DFT results

According to DFT-PBE, CoPtGe2(100) surface (space group Pmn21, No. 31) (thickness t = 7.2 Å) has a density of states within about 0.2 eV of the Fermi level of 0.757 states/eV per atom.

According to DFT-PBE, Pt2GeSi(100) surface (space group Pmn21, No. 31) (thickness t = 7.3 Å) has a density of states within about 0.2 eV of the Fermi level of 0.435 states/eV per atom.

According to HSE06@PBE, a 2D slab of NbS2I2 has a computed widest gap near the Fermi level of 2.372 eV and a computed gap between filled and empty levels of 2.372 eV.

At the PBE+rVV10L level, the (110) surface of Pd (palladium) (thickness t = 8.2 Å) (remark: doubtful: the average over energy may be far from the value at the Fermi level itself, and can even change the other way) shows a density of states within about 0.2 eV of the Fermi level of 2.327 states/eV per atom.

According to DFT-PBEsol, W2MoSi6 (space group C222, No. 21) has a lattice constant a of 4.576 Å, a lattice constant b of 7.933 Å, a lattice constant c of 6.593 Å, a density of 8.771 g/cm³, a mean distance to the nearest neighbour of 2.556 Å and a shortest distance between two atoms of 2.550 Å.

At the PET-MAD-S 1.6 (machine-learned potential) level, a neutral zirconium vacancy (site 2 of 4) in Zr8CN7 (space group P-1, No. 2) (32-atom cell, μi = μi(pure element)) shows a defect formation energy of 3.02 eV.

At the DFT-PBE level, GeSi5(100) surface (space group Imm2, No. 44) (H-terminated 5.8 Å slab) shows a computed smallest direct gap of 1.533 eV.

As measured, Cu (Fm-3m) has a mean surface energy of 1.65 J/m² (solid-vapor). At the DFT (LDA) level, the (001) surface of Cu (space group Fm-3m) (7.1 Å film) (remark: doubtful: it includes the strain energy of another functional's geometry) shows a surface energy of 2.02 J/m².

According to PBE+D3, Cd2Hg2TeSSe2 (space group Pm, No. 6) (remark: doubtful: it includes the strain energy of another functional's geometry) has an energy of mixing from CdHgSSe and CdHgTeSe in the R3m structure of 8.275 meV/atom.

According to DFT-PBEsol, the (010) surface of MgZnO2 (space group Pmc21) (5.6 Å film) has an electron affinity of 3.35 eV.

According to rev-vdW-DF2, PdTeSe(11-20) surface (space group P3m1, No. 156) (thickness t = 3.9 Å) has an ionization potential of 4.62 eV.

According to DFT-PBE, the (0001) surface of β-Ge3N4 (space group P63/m) (7.8 Å film) has a surface energy of 1.93 J/m².

According to DFT-PBEsol, Mg2SnGeO6 (space group Cm, No. 8) has a lattice constant a of 12.80 Å, a lattice constant b of 3.148 Å, a lattice constant c of 5.994 Å, a density of 4.718 g/cm³, a mean distance to the nearest neighbour of 1.872 Å and a mean distance from Sn to its 6 nearest neighbours of 2.096 Å.

At the DFT-PBEsol level, Cd2Hg2ZnS5(100) surface (space group Imm2, No. 44) (thickness t = 8.1 Å) shows a surface energy of 0.34 J/m².

At the DFT-PBEsol level, rhombohedral elemental antimony (with -2% equibiaxial strain applied parallel to (0001)) shows a density of states within about 0.4 eV of the Fermi level of 0.286 states/eV per atom.

At the DFT-PBE level, VTiTaC3(110) surface (space group I4mm, No. 107) (thickness t = 8.6 Å) shows a work function of 3.90 eV.

At the DFT-PBEsol level, a neutral lead vacancy in PbSi2C3 (space group P63mc, No. 186) (calculated in a cell of 36 atoms) (remark: doubtful: the moment doesn't fit the electron count, so bands are partly filled on this k-mesh) shows a computed gap between filled and empty levels of 0.000 eV.

According to DFT-PBEsol, molybdenum on the niobium site in KLi4NbO5 (space group P-1, No. 2) (1 out of 4) has a lattice constant a of 5.749 Å, a lattice constant b of 5.887 Å, a lattice constant c of 8.190 Å, a mean distance from the doped site to its 5 nearest neighbours of 1.934 Å and a change in volume per atom of -0.147 %.

According to DFT-PBEsol, ZnSnO3 (space group C2/m) has a shortest distance between two atoms of 1.914 Å.

According to DFT-PBE, a neutral oxygen vacancy (site 2 of 4) in TaNbO5 (space group Cm, No. 8) (calculated in a cell of 28 atoms) has a mean outward shift of the defect site's first shell of neighbours of -0.157 Å and a largest shift of a host atom of 0.264 Å.

At the RPBE level, the (11-20) surface of Cd2Hg2SeTe3 (space group R3m) (11.6 Å film) shows an ionization potential of 5.05 eV.

At the DFT-PBEsol level, Sc2AlN3(001) surface (space group Immm, No. 71) (thickness t = 18.5 Å) shows a computed smallest direct gap of 0.716 eV.

Experimentally, FeAl (Pm-3m) has a = 2.917 Å (B2, powder, before milling, long-range order parameter 0.885, XRD full-pattern fitting). At the DFT-PBE level, CsCl-type iron monoaluminide shows a lattice constant a of 2.882 Å.

According to DFT-PBE, the (0001) surface of RhPd2 (space group P-3m1) (6.7 Å film) has a surface energy of 1.34 J/m².

At the DFT-r2SCAN level, a neutral molybdenum-on-tantalum antisite in TaWMoN3 (space group R3, No. 146) (calculated in a cell of 24 atoms) shows a mean outward shift of the defect site's first shell of neighbours of 0.032 Å and a largest shift of a host atom of 0.046 Å.

At the DFT-PBEsol level, Cu6BrF2I3 (space group P31m) (remark: doubtful: the cell and its end members may not have kept one structure) shows an energy of mixing from Cu2BrI and Cu2FI in the P3m1 structure of 32.96 meV/atom.

According to DFT-r2SCAN, a neutral silicon self-interstitial in Ti3Ta3C4Si2 (space group P3m1, No. 156) (48-atom cell, μi = μi(pure element)) (remark: doubtful: it includes the strain energy of another functional's geometry) has a defect formation energy of 1.63 eV.

At the DFT-PBE level, Fe4Te7S (space group R3, No. 146) shows a density of 8.081 g/cm³, a mean distance to the nearest neighbour of 2.523 Å, a lattice constant a of 8.703 Å, a lattice constant c of 10.80 Å, a mean distance from Te to its 4 nearest neighbours of 2.626 Å and a mean distance from S to its 4 nearest neighbours of 2.521 Å.

At the DFT-PBEsol level, the (001) surface of Ti2GeSi3 (space group P2/c) (6.4 Å film) shows a mean distance to the nearest neighbour of 2.542 Å, a distance between the film's outermost nuclei of 4.707 Å and a shortest distance between two atoms of 2.482 Å.

According to DFT-PBEsol, Hf2ZrTi2N5 (space group Imm2, No. 44) has a density of states within about 0.4 eV of the Fermi level of 0.394 states/eV per atom.

According to TPSS, a neutral niobium-on-tantalum antisite in TaNbN2 (space group P-6m2, No. 187) (48-atom cell, μi = μi(pure element)) (remark: doubtful: it includes the strain energy of another functional's geometry) has a defect formation energy of -0.22 eV.

According to PBE+D3(BJ), a neutral tellurium self-interstitial in Cd2Sb2Te5 (space group P-3m1, No. 164) (calculated in a cell of 36 atoms) has a largest shift of a host atom of 1.108 Å.